Task: estimate the r2SCAN result for HfMoNi2Si8 (space group P2/m) (remark: doubtful: it includes the strain energy of another functional's geometry).
Answer: ΔH_mix relative to HfNiSi4 (R-3m) and MoNiSi4 (R-3m) 17.73 meV per atom